Calculated properties

HSE06 gives an interstitial O2 molecule in a-GaZnO with Ga:Zn = 1:2 (at a void-edge site hosting molecular O2 (S = 1) at q = 0, neither O coordinated to a metal) (remark: a learned potential made the glass; not checked against measurements, and a related check on crystals missed; one site in one model; includes a lasting rearrangement of the glass) a (0/-) level's depth below the conduction band minimum of 0.48 eV and a (-/2-) level's depth below the conduction band minimum of 0.75 eV.

r2SCAN+rVV10 predicts that dangling bond on a silicon atom with two Si and one O nearest neighbors, in the vicinity of the SiO2/Si(001) interface (1.2 Å into the Si from interface 1, total charge 0, reaction: Si• + HCl → Si-Cl + H) (remark: one path at one site in one model; the released atom ends up bonded, not free; an end point may not be fully relaxed; not checked against measurements) has an E(separated products) − E(separated reactants) of -0.01 eV.

PBE0-D3(BJ) predicts that the gas-phase reaction Fe(iPr-amd)2 → Fe(iPr-amd) + iPr-amd (iPr-amd: N,N'-diisopropylacetamidinato) has a minimum Fe-N distance to the leaving ligand in the reactant of 2.032 Å, a r_max(Fe–N), leaving ligand, reactant of 2.037 Å, a summed Wiberg-Mayer bond order to the departing ligand of 0.70, a net Bader charge on the leaving group in the reactant of -0.65 e and a vertical electronic dissociation energy (unrelaxed fragments) of 444 kJ mol⁻¹.

r2SCAN+rVV10 predicts that a C atom (bonded to 3 H and C; one of 6 alike) of intact adsorbed Al(OiPr)3 on α-cristobalite SiO2(101) with 4.9 Q³ silanols/nm² (surface concentration Γ = 0.61 nm⁻²) has a bond distance R(C–H) of 1.09 Å, a bond length d(C-C) of 1.52 Å and a Δz above the uppermost heavy atom of the adsorbate-free surface of 2.1 Å.